Calculated properties

At the r²SCAN level, the N$_{O}$-C$_{Si}$ associate in alpha-quartz silicon(IV) oxide (P3$_2$21, trigonal) (charge 0, C1 symmetry, local vibrational mode: the 4th highest of 4, in a phonon gap) (remark: may lie within the host's longitudinal optical band) shows a fractional contribution of a nearby silicon atom to the kinetic energy of the mode (lesser of 2 such contributions) of 0.04, a mode kinetic energy fraction on O at 1.40 Å from the defect C atom (3rd highest value among 3 such neighbors) of 0.02 and a polar angle θ of the displacement relative to c (defect C) of 49 deg. According to r²SCAN, the O$_{i}$-O$_{i}$ associate in 4H-carborundum (4H polytype, charge 0, Cs symmetry, local vibrational mode: the 3rd highest of 4, mostly of atoms other than the defect's O and O) (remark: may lie within the host's longitudinal optical band) has a fraction of the mode's kinetic energy on a C atom 1.39 Å from the defect's O atom of 0.76, a normalised kinetic energy distribution (KED) weight of the Si atom contributing more to the mode out of 2 nearby of 0.09 and a fractional contribution of a nearby silicon atom to the kinetic energy of the mode (lesser of 2 such contributions) of 0.09. At the r²SCAN level, the H$_{i}$-V$_{Al}$ associate in w-aluminium nitride (charge -2, Cs symmetry, local vibrational mode: the highest of 3, mainly a stretch of N-H) shows a proportion of the vibrational mode's kinetic energy localised on the hydrogen of the defect of 0.94, a squared amplitude of the normalised mass-weighted eigenvector on one N atom at a distance of 1.03 Å from the defect H of 0.06 and a polar angle θ of the displacement relative to c (defect H) of 71 deg. At the r²SCAN level, the N$_{O}$-Li$_{Zn}$ associate in B4 zinc monoxide (charge -1, C3v symmetry, local vibrational mode: the highest of 4, 2-fold degenerate) shows a proportion of the vibrational mode's kinetic energy localised on the nitrogen of the defect of 0.82, a largest single-atom fractional contribution to the mode kinetic energy among the 3 Zn neighbors 1.92 Å away from the N of the defect of 0.03, a mode KE fraction on one Zn at 1.92 Å from defect N (2nd highest of 3 values) of 0.03 and a 3rd highest kinetic energy distribution (KED) fraction among the 3 zinc atoms 1.92 Å from the defect's nitrogen of 0.03. At the r²SCAN level, the H$_{i}$-Si$_{N}$ associate in β-trisilicon tetranitride (charge 0, C1 but nearly Cs symmetry, local vibrational mode: the 2nd highest of 2, a bend or wag of H across its bond to Si, in a phonon gap) shows a proportion of the vibrational mode's kinetic energy localised on the hydrogen of the defect of 0.67, a fraction of the mode's kinetic energy on a Si atom 1.48 Å from the defect's H atom of 0.07 and a polar angle θ of the displacement relative to c (defect H) of 89 deg. According to r²SCAN, the N$_{i}$-Al$_{Ga}$ associate in wurtzite gallium mononitride (charge -1, C1 symmetry, local vibrational mode: the 3rd highest of 8, mostly of atoms other than the defect's N and Al) (remark: may lie within the host's longitudinal optical band) has a kinetic energy fraction of the mode localized on a N atom near the defect of 0.39, a squared amplitude of the normalised mass-weighted eigenvector on one N atom at a distance of 1.93 Å from the defect Al of 0.23 and a fractional contribution to the kinetic energy of the mode from one nitrogen atom located 1.49 Å from the defect nitrogen of 0.15. According to r²SCAN, the O$_{i}$-Mg$_{Zn}$ associate in monoclinic indium gallium zinc oxide (P2/m, monoclinic) (Ga and Zn ordered in rows, charge +2, C1 symmetry, local vibrational mode: the only one) has a proportion of the vibrational mode's kinetic energy localised on the oxygen of the defect of 0.58, a fractional contribution to the kinetic energy of the mode from one oxygen atom located 1.45 Å from the defect oxygen of 0.29 and a fractional contribution to the kinetic energy of the mode from one oxygen atom located 1.50 Å from the defect oxygen of 0.12. According to r²SCAN, interstitial H in zinc-blende CdTe (F-43m) (charge +1, C3v symmetry, local vibrational mode: the 2nd highest of 2, a bend or wag of H across its bond to Te, 2-fold degenerate) has a proportion of the vibrational mode's kinetic energy localised on the hydrogen of the defect of 0.96. According to r²SCAN, the F$_{i}$-Si$_{Hf}$ associate in monoclinic hafnium dioxide (P2$_1$/c, monoclinic) (charge -1, C1 symmetry, local vibrational mode: the 4th highest of 4) has a squared amplitude of the normalised mass-weighted eigenvector on one O atom at a distance of 1.63 Å from the defect Si of 0.62, a proportion of the vibrational mode's kinetic energy localised on the silicon of the defect of 0.14, a kinetic energy distribution (KED) fraction for the more strongly contributing of 2 O atoms located 1.60 Å from the defect Si of 0.10, a proportion of the vibrational mode's kinetic energy localised on the fluorine of the defect of 0.07 and a KE(O)/KE(mode) for O at 1.60 Å from defect Si (lower ratio of 2 such atoms) of 0.05. At the r²SCAN level, the H$_{i}$-Fe$_{Ga}$ associate in monoclinic gallia (charge +1, at a 6-fold site of Ga, Cs symmetry, local vibrational mode: the highest of 3, mainly a stretch of O-H) shows a proportion of the vibrational mode's kinetic energy localised on the hydrogen of the defect of 0.91 and a squared amplitude of the normalised mass-weighted eigenvector on one O atom at a distance of 1.06 Å from the defect H of 0.08. At the r²SCAN level, the H$_{i}$ defect in tungstenite (tungsten(IV) sulfide) (P6$_3$/mmc, hexagonal) (2H polytype, at the measured lattice, charge 0, Cs symmetry, local vibrational mode: the 4th highest of 4, mostly of atoms other than the defect's H, in a phonon gap) shows a squared amplitude of the normalised mass-weighted eigenvector on one S atom at a distance of 1.43 Å from the defect H of 0.77 and a proportion of the vibrational mode's kinetic energy localised on the hydrogen of the defect of 0.06. At the r²SCAN level, the Al$_{Si}$ defect in hafnon (hafnium(IV) silicate) (charge -1, D2d symmetry, local vibrational mode: the only one, 2-fold degenerate, in a phonon gap) shows a proportion of the vibrational mode's kinetic energy localised on the aluminum of the defect of 0.19, a proportion of the vibrational mode's kinetic energy carried by an O neighbour 1.73 Å away from the Al of the defect (greatest share of 4 such neighbours) of 0.16, a fraction of the mode's kinetic energy on an O atom 1.73 Å from the defect's Al (2nd largest fraction among 4 such atoms) of 0.16, a mode kinetic energy fraction on O at 1.73 Å from the defect Al atom (3rd highest value among 4 such neighbors) of 0.16 and a fraction of the mode's kinetic energy on one O atom 1.73 Å from the defect Al (4th largest among 4 such O atoms) of 0.16.